Q: What does optB88-vdW//r2SCAN+rVV10 give for the reaction Co(CO)3(NO) → O* + C3CoNO3* at a full inhibitor layer of butanethiol (bound by BuSH → C4H9S* + ½ H2; 5.6 per nm²) on bare TiN(100) (1.78 nm² cell) (remark: not checked against measurements; a higher saddle may lie on the way; an unconfirmed saddle; the inhibitors move aside, over an unknown barrier; the reference layer relaxed to a lower form)?
A: The transition-state energy relative to the separated reactants is 2.28 eV and the shift of the transition-state energy by the inhibitor, inhibited less uninhibited surface, each at its best site is 3.93 eV.

Q: What does r2SCAN+rVV10 give for the reaction O-H* + Hf(OiPr)4 → O-Hf(OiPr)3* + iPrOH (Hf(OiPr)4 = tetraisopropoxohafnium) at a full inhibitor layer of aniline (bound by aniline + OH* → C6H6N* + H2O; 4.2 per nm²), less one molecule per cell, on amorphous HfO2 with 6.7 OH per nm² (1.19 nm² cell) (remark: not checked against measurements; from a constrained structure, not a true saddle; one patch of a glass that a learned potential made; the true top may be higher)?
A: The transition-state energy relative to the separated reactants is -0.04 eV and the shift of the transition-state energy by the inhibitor, inhibited less uninhibited surface, each at its best site is 2.64 eV.

Q: What does optB88-vdW//r2SCAN+rVV10 give for the reaction HfCl4 → HfCl3* + Cl* at a full inhibitor layer of aniline (bound by aniline → C6H6N* + ½ H2; 3.3 per nm²), less one molecule per cell, on bare Ru(10-10) (0.92 nm² cell) (remark: not checked against measurements; its electronic state is in doubt; r2SCAN+rVV10's magnetism here may be an artefact)?
A: The transition-state energy relative to the separated reactants is -1.15 eV, the barrier height measured from the adsorbed state is 0.45 eV, the shift of the transition-state energy by the inhibitor, inhibited less uninhibited surface, each at its best site is 2.45 eV and the reaction energy with the products still adsorbed, referenced to the separated reactants is -2.08 eV.

Q: What does optB88-vdW//r2SCAN+rVV10 give for the reaction [C6H5S]* + HfCl4 → Cl* + [C6H5S]HfCl3 at a full inhibitor layer of benzenethiol (bound by PhSH → C6H5S* + ½ H2; 5.4 per nm²) on clean Cu(111) (1.48 nm² supercell) (remark: not checked against measurements; from a constrained structure, not a true saddle; the top may be a constrained point on the way into the layer)?
A: The transition-state energy relative to the separated reactants is 0.66 eV.

Q: What does r2SCAN+rVV10 give for the reaction [C4H9S]* + Si(OH)(OtBu)3 → OH* + [C4H9S]Si(OtBu)3 (Si(OH)(OtBu)3 = tris(tert-butoxy)(hydroxy)silane) at a full inhibitor layer of butanethiol (bound by BuSH → C4H9S* + ½ H2; 6.1 per nm²), less one molecule per cell, on clean W(110) (1.48 nm² supercell) (remark: not checked against measurements; a surface atom is drawn up, over an unknown barrier; an inhibitor lifts off the surface, over an unknown barrier; from a constrained structure, not a true saddle; the reference layer relaxed to a lower form)?
A: The transition-state energy relative to the separated reactants is 8.60 eV and the barrier height measured from the adsorbed state is 9.35 eV.

Task: estimate the r2SCAN+rVV10 result for the reaction CCTBA → Co2(CO)5(C6H10)* + CO (CCTBA = dicobalt hexacarbonyl tert-butylacetylene) at a full inhibitor layer of (dimethylamino)trimethylsilane (bound by SiMe3(NMe2) + H* → SiC3H9* + C2H7N; 2.8 per nm²) on amorphous SiO2 with 4.1 OH per nm² (1.45 nm² cell) (remark: not checked against measurements; from a constrained structure, not a true saddle; one patch of a glass that a learned potential made; the slab has a lower form).
Answer: transition-state energy relative to the separated reactants 3.75 eV, barrier height measured from the adsorbed state 4.38 eV and shift of the transition-state energy by the inhibitor, inhibited less uninhibited surface, each at its best site 3.05 eV